We ran TASK on oxygen interstitial near the interface between monoclinic HfO2(001) and amorphous SiO2 (0.3 Å into the monoclinic HfO2 from interface 2, bonded to 2 Si at charge +2, bonded to 2 Si at charge -2) (remark: one site in one model; the defect moves or rebonds away from this site; the same calculation in HSE06 missed its lab check) and found that its E(0/-2) − Ev, m-HfO2 is 1.76 eV.